Calculated properties

compound & space group & case & method & remark & result \\
\hline
La$_2$O$_3$(0001) (hexagonal phase, clean surface) & - & surface O atom (bonded to 4 La; 1.0 Å below the adsorbate-free surface's top heavy atom) beside reacted Si2H6 (split into SiH3 (on O) and SiH3 (on La)), at a coverage of 0.83/nm² & r²SCAN on r²SCAN+rVV10 geometries & other products may be lower & ground-state QTAIM charge of O -1.35 e \\
MgZnSe$_2$ & #115 & Ge substituting for Zn ($\mathrm{Ge_{Zn}}$), ordered alloy & DD-RSH-CAM & a charge may not be stable & emission bandwidth at room temperature for electron capture by a center of charge +2 0.47 eV \\
As dangling bond backed by one each of As, Ga and In, with an Cl atom added, near the interface of Al$_2$O$_3$ on As-terminated In$_{0.5}$Ga$_{0.5}$As(001) & - & in In$_{0.5}$Ga$_{0.5}$As, 1.3 Å from the lower As-terminated In$_{0.5}$Ga$_{0.5}$As(001)/Al$_2$O$_3$ interface (no. 2) & r2SCAN & one site in one model; one charge is only metastable; a lower structure may be missing; the passivant also bonds to other atoms; the passivant doesn't stay bonded at the defect; the defect moves or rebonds away from this site; a nearby site is lower; a lower state of another sort isn't counted; the same calculation in HSE06 missed its lab check & thermodynamic charge-state transition energy (0/-1) from the valence band top of In$_{0.5}$Ga$_{0.5}$As -0.12 eV \\
N diffusion along the coincidence interface of Ir(111) with Ta-terminated WC-type TaN(0001) & - & matched at 16:13 surface cells, rotated by 13.9°, TaN strained by 2.7% and 2.7% & r2SCAN & this method missed its lab check; an idealized interface & energy change on segregation from the lowest-energy site in bulk Ir (negative if energetically favourable) -3.09 eV \\
polar o-ZrO$_2$ with 6.25% of the cations replaced by Sn & - & (001) film with ε$_{xx}$ = ε$_{yy}$ = +2% in the film plane, one Zr$_{30}$Sn$_2$O$_{64}$ SQS supercell, all polar units switched together via the tetragonal phase & HSE06 on r²SCAN+rVV10 geometries & the band's highest image may be no saddle; the tetragonal structure is no minimum here, so the path may pass by others & calculated E$_g$ (at the transition state) 5.54 eV \\
reaction Zr(N(CH3)2)* → Zr(CH3NCH2)* + H* on Al-terminated D023-ZrAl3(110) & - & - & optB88-vdW//rev-vdW-DF2 & this method puts whole depositions too far uphill & reaction energy at infinite separation of the adsorbed species 0.26 eV \\
single Ru atom adsorbed on monolayer 1T-HfSe$_2$ & - & - & rev-vdW-DF2 & the same calculation in r2SCAN+rVV10 missed its lab check on metal adatoms & ΔE$_{ads}$ from the free atom (negative = exothermic) -4.765 eV \\
(101) surface of α-cristobalite SiO$_2$ with 4.9 Q³ silanols per nm² & - & reaction O-InMe2* + OH → O-InMe(OH)* + Me (ligand's substitution by a radical; following O-H* + InMe3 → O-InMe2* + CH4; the grafted In is bonded to one O and one OH of the surface), periodic cell with a 1.63 nm² cross section & HSE06-D3(BJ)//r²SCAN+rVV10 with a ωB97M-V cluster correction & not checked against measurements; an electron probably moves, or a bond changes, on adsorption; the surface has already gained unpaired spins & pre-reaction adsorption energy (negative = energetically favorable) -1.32 eV \\
Sc(N(CH$_3$)$_2$)2(SiH$_3$) + SiH$_3$N(CH$_3$)$_2$ product channel of the gas-phase Sc(N(CH$_3$)$_2$)3 + Si$_2$H$_6$ reaction & - & - & transition-state theory with Eckart tunneling on PBE0-D3(BJ)//ωB97X-D3(BJ) & not checked against measurements; overstated, as the saddle lies below the reactants & log₁₀ of the rate coefficient in cm³ molecule⁻¹ s⁻¹ at 100 °C in the high-pressure limit -14.1; log₁₀ of the rate coefficient in cm³ molecule⁻¹ s⁻¹ at 200 °C in the high-pressure limit -13.8; log₁₀ of the rate coefficient in cm³ molecule⁻¹ s⁻¹ at 300 °C in the high-pressure limit -14.1; log₁₀ of the rate coefficient in cm³ molecule⁻¹ s⁻¹ at 400 °C in the high-pressure limit -14.2 \\
amorphous Sc2O3 & - & one triplet O2 molecule, at one cell's bottleneck, in a ring of 4 Sc and 4 O atoms, centred 1.84 Å from the nearest atom of the undisturbed glass, closest contact O to O 2.08 Å & rev-vdW-DF2 on r²SCAN+rVV10 geometries & not checked against measurements; a learned potential made the glass; bonds of the glass change; the search can miss sites where the gas takes an electron or reacts; for the intact gas, which may also react with the glass; the gas is partly an ion, which semilocal DFT favours; some of the gas's spin passes to the glass; a lower path may be missing & E$_{TS}$ − E$_{gas}$ for permeation (TS: highest point of the easiest path through the glass, gas: free-gas reference state) 4.02 eV; diffusion energy barrier ΔE$_{diff}$ (top of the easiest pathway through the glass, with the lowest-energy site as zero) 2.68 eV \\
amorphous In-Zn oxide (In:Zn = 1:1) & - & O atom (bonded to 3 In and 1 Zn; 3.96 Å from the defect) at an O vacancy (charge +2; the missing O was bonded to 4 In; nearest metals In at 1.7 Å, In at 2.5 Å, In at 2.7 Å, In at 2.7 Å and Zn at 3.5 Å) & HSE06 on r²SCAN geometries & such values missed their lab check; a learned potential made the glass; the structure isn't a minimum in HSE06 & ¹⁷O C_Q -3.04 MHz \\
substitutional Mg on the Ti site in amorphous Ru$_{50}$Ti$_{50}$ & - & mean of the per-site values & PBEsol on r²SCAN geometries & not checked against measurements; a learned potential made the glass; only 1 site gave a value & E$_{sub}$ (vs. bulk Mg and bulk Ti) 1.23 eV \\
zinc-blende SiGe & - & Co substituting for Si ($\mathrm{Co_{Si}}$), an ordered alloy, charge -1, spin 1, about Cs symmetry, nucleus: Si with 4 Ge at 2.39 to 2.41 Å, 3.96 Å from the atom with the most spin & r²SCAN on HSE06 geometries & - & net spin within the atom's Voronoi cell 0.013 electrons \\
monoclinic gallium(III) oxide & - & defect pair of Li substituting for Ga and Cl substituting for O ($\mathrm{Li_{Ga}}$–$\mathrm{Cl_{O}}$), charge 0, spin 1/2, on the Ga site with 4 O at a mean 1.84 Å and the O site with 3 Ga at a mean 1.91 Å, about C1 symmetry, nucleus: Li with 3 O at 1.78 to 1.88 Å and 1 Cl at 2.27 Å, part of the defect, 1.88 Å from the atom with the most spin & HSE06 & - & ⁷Li Fermi contact coupling A$_{iso}$ -3.60 MHz; ⁷Li dipolar hyperfine coupling T (A∥ = a$_{iso}$ + 2T) 2.97 MHz; net spin within the atom's Voronoi cell -0.005 electrons; p-projected spin magnetization within the atom's PAW sphere -0.001 electrons \\
MgZn$_3$Se$_4$ & #215 & Rh substituting for Mg ($\mathrm{Rh_{Mg}}$), ordered alloy & HSE06 & a charge may not be stable & most positive thermodynamically stable charge state 2 e \\
gas-phase ligand-exchange reaction NbF$_5$ + GeH$_4$ → NbHF$_4$ + GeH$_3$F & - & - & ωB97X-D3(BJ) & - & r_Nb–H (new bond in product 1) 1.73 Å; Mayer's bond order for the new niobium-hydrogen bond in the first-listed product 0.96; net atomic charge of Nb in the first product by Hirshfeld partitioning 1.05 e; length of the newly formed Ge–F bond in the second product 1.75 Å; Mayer bond index for the Ge-F bond formed in the second product 0.92; Ge Hirshfeld charge (product 2) 0.41 e \\
bixbyite indium(III) oxide & #206 & Ag substituting for In ($\mathrm{Ag_{In}}$), In site with 6 O ligands, mean bond length 2.19 Å, net spin moment 0 μB when the charge is 0 and 1 μB when it is -1 & DD-r²SCAN & the host also self-traps holes; such values missed their lab check & emission FWHM at 0 K for hole capture in charge state -1 0.47 eV \\
polar Pca2₁ HfO$_2$ with cation-site fractions of 3.12% Ca and 3.12% Mo & - & zero stress, single Hf$_{30}$CaMoO$_{64}$ SQS, single domain, axis 1 ∥ long axis, axis 3 ∥ P (fluorite reference) & r²SCAN+rVV10 & not checked against measurements & e33 -1.47 C/m2; e31 -2.04 C/m2; e32 -1.59 C/m2; e15 -0.28 C/m2; e24 0.67 C/m2 \\
sphalerite zinc selenide & - & H at an interstitial site ($\mathrm{H_{i}}$), in the q = +1 charge state & HSE06 & its small supercell probably lowers the symmetry; rough, as an atom is too loosely held to be harmonic & on-site IFC of H (softest axis) 0.5 eV/Å²; middle eigenvalue of the on-site force-constant matrix of H 0.5 eV/Å²; on-site force constant of H along the stiffest direction 21.1 eV/Å² \\
Mo3Si & Pm-3n & Nb migration by the vacancy mechanism, on Mo's site, paired with a vacancy of Mo & optB86b-vdW on r²SCAN geometries & not checked against measurements & binding energy of the solute–vacancy pair (positive values mean binding) 0.10 eV \\
regular C-C bond with an additional S near the polar 4H-SiC/SiO$_2$ interface (model 4) & - & interface 1 (SiO$_2$ on the silicon face, (0001), of 4H-SiC), 1.1 Å into the 4H-SiC & HSE06 & one site in one model; the defect moves or rebonds away from this site; not checked against measurements & energy required to remove the S atom to a free neutral atom at fixed defect charge +2 1.59 eV; energy required to remove the S atom to a free neutral atom at fixed defect charge +1 2.43 eV; energy required to remove the S atom to a free neutral atom at fixed defect charge 0 1.42 eV; energy gained on binding a free S atom with the Fermi level at the top of the 4H-SiC valence band 1.59 eV; binding energy relative to an isolated S atom with the Fermi level at midgap of 4H-SiC (positive = bound) 1.42 eV; sulfur binding energy referenced to the isolated atom in the n-type limit (Fermi energy at the CBM of 4H-SiC, positive if favorable) 1.42 eV \\
Si-O bond cleavage in the borosilicate glass cluster model Si(OH)$_3$-OB(OH)$_2$ by HF together with H$_3$PO$_4$ in aqueous solution & - & reactants plus 3 explicit H2O, preformed etchant complex conc. 1 M, associative mechanism & ωB97M-V/C-PCM//B3LYP-D4 & this method missed its lab check; the change with temperature is unreliable & log10 of the per-bond transition state theory rate in s⁻¹ at 80 °C with 1 M preformed etchant complex 1.2; log10 of the per-bond transition state theory rate in s⁻¹ at 160 °C with 1 M preformed etchant complex 1.4 \\
the aqueous cleavage of the Sn-O bond of Sn(OH)3-OZn(OH)(H2O)2 (a cluster model of an oxide of In, Ga, Zn or Sn, such as IGZO or ITO) by oxalic acid & - & 3 further explicit waters, etchant at 1 mol/L, a path on which the metal first binds the new group & ωB97M-V/SMD//B3LYP-D4 & this method missed its lab check; the metal has fewer neighbors than in many solids, so may react far more easily than its film; the metal may hold too few waters; ωB97M-V's barriers on metals are below measured ones; forms with a further bridge, which can be much lower, were left out & Gibbs free energy of activation ΔG‡ at 25 °C for the greatest climb from the reactants or any previously reached minimum 82.4 kJ mol⁻¹; lg(k/s⁻¹) per bond from Eyring theory at 25 °C and c(etchant) = 1 mol/L -1.6 \\
Rh(acac)(cod) adsorbed on Rh(211) precovered with 7.3 CO per nm² & - & 1.78 nm² cell, acac: acetylacetonate, cod: 1,5-cyclooctadiene & optB88-vdW//rev-vdW-DF2 & the same calculation in rev-vdW-DF2 missed its lab check on clean surfaces & surface binding energy of the adsorbate, E$_b$ (negative if bound) -2.22 eV; adsorption energy penalty vs. the clean surface (positive = weaker binding) 1.24 eV \\